Simulation summary

According to PET-OMat-S (machine-learned potential), a neutral V_Te center (site 2 of 3) in TiHf₂Te₆ (P3̄m1, #164) (36-atom supercell, referenced to the pure elements) (remark: doubtful: it includes the strain energy of another functional's geometry) has an E_form of 1.84 eV.
At the DFT-HSE06 level, a neutral Hᵢ center in BiY₆P₂Te₃ (P1̄, #2) (36 atoms/cell) shows a N(E) within ~0.4 eV of E_F of 0.251 states/eV per atom.
At the DFT-PBEsol level, a Ni_Pt center in PtIr₂ (I4/mmm, #139) (1-in-9 replacement) shows a N(E) within ~0.4 eV of E_F of 1.200 states/eV per atom, an electron spin polarization in an energy window around E_F of -0.24 % and a maximum site-projected spin moment of 0.315 μB.
At the r2SCAN+rVV10 level, a neutral V_W center (site 2 of 3) in MoW₃SSe₇ (Pm, #6) (24 atoms/cell) shows an average displacement of first-nearest-neighbor atoms away from the defect site of 0.032 Å and a maximum atomic displacement in the host lattice of 0.473 Å.
According to SevenNet-l3i5 (machine-learned potential), In₃Sc₃Sb₂Te₄ (P1̄, #2) has a bulk modulus B_0 of 33 GPa.
According to MACE-MPA-0+D3(BJ) (machine-learned potential), TaS₂H (R3m, #160) has a mean atomic volume of 14.9 Å³/atom.
According to r2SCAN+SOC, Pt₅S₄ (P2₁/c, #14) (remark: doubtful: it includes the strain energy of another functional's geometry) has a formation energy per atom of -0.41 eV atom⁻¹.
At the DFT-PBEsol level, Co2FeNi (Pmm2) (remark: doubtful) shows a N(E) within ~0.4 eV of E_F of 1.151 states/eV per atom, an electron spin polarization in an energy window around E_F of -35.74 % and an enthalpy of mixing ΔH_mix from the P6̄m2 end members CoNi and CoFe of -29.58 meV atom⁻¹.
At the DFT-PBEsol level, substitutional vanadium on the Zr site (site 1 of 2) in Co₃ZrB₂ (R3̄m, #166) (1-in-6 replacement) shows a substitution energy of 1.08 eV.
According to DFT-HSE06, the (110) surface plane of CrK₃H₆ (Fm3̄m, #225) (slab thickness = 5.9 Å) has a film thickness t from the outermost nuclear positions of 4.632 Å and a closest atom–atom distance of 1.718 Å.
At the BEEF-vdW level, a neutral V_Ca center in AlAuCa (Pnma, #62) (24 atoms/cell) shows a N(E) within ~0.4 eV of E_F of 0.446 states/eV per atom.
According to DFT-PBEsol, a Si_Ge center (site 1 of 3) in GaZn₃Ca₂Ge₄ (C222, #21) (1-in-12 replacement) has a N(E) within ~0.4 eV of E_F of 0.238 states/eV per atom.